Simulation summary

| compound | space group | system | method | remark | result |
|---|---|---|---|---|---|
| clean AlN(101̄0) surface | - | C atom (bonded to H, 2 C and Ru; one of 5 alike) of adsorbed RuCp2 (with a ligand detached from its metal), surface concentration Γ = 1.08 nm⁻² | HSE06 ΔSCF on r²SCAN+rVV10 geometries | not checked against measurements; partly dissociated, with a bond stretched by over 18% | core-level C 1s binding-energy shift (relative to C bonded to H, 2 C and Ru in gaseous RuCp2) 0.80 eV |
| the reaction Al(C2H5)2(hfac)* → Al(C2H5)2* + hfac* on Al/Cu-terminated θ-CuAl2(101) | - | hfac: hexafluoroacetylacetonate | harmonic transition-state theory on rev-vdW-DF2 | this method missed its lab check on barriers; the path may rise further; only an estimate, as no saddle converged | base-10 logarithm of the forward reaction rate constant in s⁻¹ at 200 °C 3.5; base-10 logarithm of the forward reaction rate constant in s⁻¹ at 300 °C 5.2; base-10 logarithm of the forward reaction rate constant in s⁻¹ at 400 °C 6.4; log10 of the reactive sticking coefficient at 300 °C -0.1 |
| bixbyite In₂O₃ | #206 | pair made of substitutional zinc on the indium site and hydrogen in an interstitial position, lowest-energy configuration for each charge state | HSEsol | not checked against measurements | relaxation volume ΔV_rel of the +1 charge state, Fermi energy at the valence band edge 0.0 Å^3; relaxation volume of the defect with charge +1, electron chemical potential at the CBM 5.6 Å^3 |
| SiBCN glass (H atomic fraction 8%, model stoichiometry Si₂₈B₂₄N₅₄C₈H₁₀) | - | reaction Si-C + CH3OH → Si-OCH3 + H-C of one molecule with one Si-C bond, one typical bond, r = 1.9 Å, θ(Si–C–X) = 95°/115°/130°, nearest neighbors of attacked Si: 2 N and 2 C, of leaving C: 2 B and 2 Si | r²SCAN+rVV10 | not checked against measurements; the glass is a bond-switching model; other bonds change too; this glass's gap and easiest reactions may be those of defects | relative energy ΔE of the reactant complex (free gas + empty glass = 0) 0.65 eV |